Computed values

Q: What does r²SCAN+rVV10 give for polar orthorhombic (Pca21) Hf0.5Zr0.5O2 with B on 6.25% of the cation sites and compensating vacancies on 1.56% of the O sites (fully relaxed Hf15Zr15B2O63 supercell, one special quasi-random structure)?
A: The ρ is 7.865 g cm⁻³ and the ω_eff of the polar phonons is 308 cm⁻¹.

Q: What does r²SCAN+rVV10 give for lutetium-doped wurtzite AlN (8.33% of cation sites) (fully relaxed Al44Lu4N48 supercell, one special quasi-random structure)?
A: The ρ is 4.097 g cm⁻³, the effective frequency of polar phonons polarised perpendicular to c is 651 cm⁻¹ and the effective polar optical phonon frequency parallel to the c axis is 582 cm⁻¹.

Task: estimate the r²SCAN+rVV10 result for titanium-doped HfO2, monoclinic P21/c polymorph, 9.38% cation-site doping (fully relaxed Hf29Ti3O64 supercell, one special quasi-random structure).
Answer: ρ 9.735 g cm⁻³ and ω_eff of the polar phonons 339 cm⁻¹

Q: What does rev-vdW-DF2 give for solid W(C4H7)(C5H5)(CO)2 (C4H7 has SMILES C=C([CH2-])C) (molecular crystal, space group P21/c, 4 formula units per primitive cell, hypothetical packing copied from the Cr analogue)?
A: The mass density is 2.298 g cm⁻³ and the unique-axis length is 9.322 Å.